{"formula": "MgZrCo2 (110)", "sg": "#225", "case": "8.6 Å film", "xc": "HSE06", "density of states within about 0.2 eV of the Fermi level [states/eV per atom]": 0.394}
{"formula": "CrRh (110)", "sg": "#123", "case": "9.2 Å film", "xc": "LDA", "remark": "doubtful", "density of states within about 0.2 eV of the Fermi level [states/eV per atom]": 1.591, "spin polarisation near the Fermi level [%]": 16.99, "largest spin moment on one atom [μB]": 2.780}
{"formula": "Sr4Sb2N", "case": "(100) slab, about 10 Å thick (on the ordered crystal's own axes), with Bi for the outermost Sb", "xc": "BEEF-vdW", "density of states within about 0.2 eV of the Fermi level [states/eV per atom]": 1.047}
{"formula": "Ir4Rh5Ni (110)", "sg": "#123", "case": "3.8 Å film", "xc": "HSE06", "density of states within about 0.2 eV of the Fermi level [states/eV per atom]": 0.542, "spin polarisation near the Fermi level [%]": 6.78, "largest spin moment on one atom [μB]": 1.440}
{"formula": "CaY2Au2CuIn3", "sg": "#38", "xc": "SOGGA", "density of states within about 0.2 eV of the Fermi level [states/eV per atom]": 0.420}
{"formula": "Ti2Mo3 (11-20)", "sg": "#166", "case": "8.8 Å film", "xc": "r²SCAN+SOC", "density of states within about 0.2 eV of the Fermi level [states/eV per atom]": 0.923}
{"formula": "PdPtGe", "sg": "P3m1", "xc": "HSE06", "density of states within about 0.2 eV of the Fermi level [states/eV per atom]": 0.216}
{"formula": "Zr3RhN (110)", "sg": "#63", "case": "6.2 Å film", "xc": "HSE06", "density of states within about 0.2 eV of the Fermi level [states/eV per atom]": 0.335}